First-principles data

Zr₄TiNb₃Ge₄ in I-42m, tetragonal was studied in vdW-DF2, where its electronic DOS in a window of about ±0.4 eV centered on the Fermi energy equals 0.638 states/eV per atom.
Rh3ZnGa2 in P4/mmm was studied in PBEsol, where its electronic DOS in a window of about ±0.4 eV centered on the Fermi energy equals 0.236 states/eV per atom.
Within TM, Ba₆In₂ON in Fm-3m, cubic is found to have an electronic DOS in a window of about ±0.4 eV centered on the Fermi energy of 0.863 states/eV per atom.
Fe3N2 in I4/mmm was studied in PBEsol+SOC (remark: not the ground state), where its electronic DOS in a window of about ±0.4 eV centered on the Fermi energy equals 1.170 states/eV per atom, its largest atomic spin magnetic moment equals 2.513 μ_B and its maximum absolute local orbital moment equals 0.068 μ_B.
TiNbSi₄C₆ in Pmm2, orthorhombic was studied in TPSS, where its electronic DOS in a window of about ±0.4 eV centered on the Fermi energy equals 0.208 states/eV per atom.
Y₄Zr₂CN₅ in C2/m, monoclinic was studied in HSE06, where its electronic DOS in a window of about ±0.4 eV centered on the Fermi energy equals 0.125 states/eV per atom and its mixing enthalpy with respect to P-3m1 Y₂ZrN₃ and P-3m1 Y₂ZrC₃ equals -13.38 meV atom⁻¹.
Within HSE12s, IrCoGe₄ in P4/mmm, tetragonal is found to have an electronic DOS in a window of about ±0.4 eV centered on the Fermi energy of 0.264 states/eV per atom.
ZrNi₃ in Fmmm, orthorhombic was studied in r²SCAN+rVV10, where its electronic DOS in a window of about ±0.4 eV centered on the Fermi energy equals 0.815 states/eV per atom.
Ti₄SSe₇ in P3m1, trigonal was studied in rVV10, where its electronic DOS in a window of about ±0.4 eV centered on the Fermi energy equals 0.404 states/eV per atom, its isotropic shear modulus μ (Hill approximation) equals 23.05 GPa, its modulus of elasticity (Hill average) equals 57.69 GPa, its elastic stiffness constant C11 equals 108.1 GPa, its elastic stiffness constant C12 equals 26.78 GPa and its elastic stiffness constant C13 equals 17.68 GPa.
Within LDA, Co₂NiIn₃ in P4/mmm, tetragonal is found to have an electronic DOS in a window of about ±0.4 eV centered on the Fermi energy of 0.777 states/eV per atom, an electron spin polarization in an energy window around EF of -10.78 % and a largest atomic spin magnetic moment of 0.504 μ_B.
Within rev-vdW-DF2, Mo₂WAl₉ in Fmmm, orthorhombic is found to have an electronic DOS in a window of about ±0.4 eV centered on the Fermi energy of 0.433 states/eV per atom.
As measured, MnN (θ, tetragonally distorted rocksalt, I4/mmm) has an ordered moment of 3.3 μB (for Mn, 298 K, neutron powder diffraction). Within PBEsol+SOC, manganese mononitride in I4/mmm, tetragonal is found to have an electronic DOS in a window of about ±0.4 eV centered on the Fermi energy of 0.548 states/eV per atom, a largest atomic spin magnetic moment of 2.897 μ_B and a maximum absolute local orbital moment of 0.004 μ_B.